Simulation summary

According to HISS, self-trapped holes (a peroxide at charge +2) in amorphous In-Ga-Zn oxide (In:Ga:Zn = 2:3:1) (E$_F$ at the CBM, relative to the defect-free film) (remark: a learned potential made the glass; not checked against measurements, and a related check on crystals missed) has a site-to-site standard deviation of the formation energy with E$_F$ at the valence band maximum, q = +2 of 0.53 eV.